According to r2SCAN on HSE06 geometries, the titanium–lutetium complex (Ti_{Hf}–Lu_{Hf}) in monoclinic hafnium oxide (space group P21/c) (charge 0, spin 1/2, about C1 symmetry, nucleus: Hf with 7 O at 2.04 to 2.27 Å, 2.27 Å from the atom with the most spin) (remark: hardly checked against measurements for such a metal; the isotropic part lacks core polarization) has a ¹⁷⁷Hf isotropic hyperfine parameter a_iso of -12.8 MHz and a dipolar ¹⁷⁷Hf hyperfine coupling constant T (A∥ = a_iso + 2T) of -0.56 MHz.